Calculated properties

Crystal  Symmetry  System  Functional  Remark  κL reduction at 300 K [%]  Increase in thermal resistivity at 300 K [m K/kW]
3C-SiC  F-43m  Sb on C's site, charge +1, no free-carrier scattering, 1e20 defects/cm³  PBEsol (partly with r2SCAN force constants) + T-matrix and Boltzmann transport  the same calculation in r2SCAN missed its lab check on dopants that give free carriers; the defect's scattering is probably a little low; may not be converged in the phonon mesh  65  3.9